Ti-site Mn (Mn_Ti) in tetragonal TiZnIn2 (P4/mmm) (12.5% Mn doping) was studied in r²SCAN, where its lattice parameter a equals 4.251 Å, its c equals 4.121 Å, its mean distance between the dopant and its 12 nearest neighbours equals 2.969 Å and its ΔV_atom/V_atom equals 0.428 %.

Ni substituting for Co in CoPt4 (I4/mmm) (1 in 5) was studied in r²SCAN, where its lattice parameter a equals 2.729 Å, its c equals 19.50 Å, its mean distance between the dopant and its 12 nearest neighbours equals 2.669 Å and its ΔV_atom/V_atom equals -0.102 %.

monoclinic Pt5Pd7 (Cm) was studied in r²SCAN, where its lattice parameter a equals 11.73 Å, its unit-cell parameter b equals 3.927 Å and its c equals 8.753 Å.

Within GGA-PBEsol, triclinic CrVP2O8F2 (P-1) is found to have a lattice parameter a of 5.068 Å, a unit-cell parameter b of 5.123 Å and a c of 7.191 Å.